Calculated properties

With HSE06, we obtain for SrSc2O4 in Cmcm a calculated least direct gap of 4.58 eV. With HSE06, we obtain for tetragonal gallium tantalate in I4₁/a a calculated least direct gap of 5.29 eV.